B3LYP-D4/C-PCM with 12 explicit outer waters run on aqueous [FeI(H2O)5]²⁺, octahedral, sextet finished: mean Fe–I bond distance = 2.672 angstrom, average Fe–O distance to the coordinated water molecules = 2.084 angstrom, count of donated hydrogen bonds to outer-sphere water = 10, number of hydrogen bonds donated to the solute by outer-shell water molecules = 2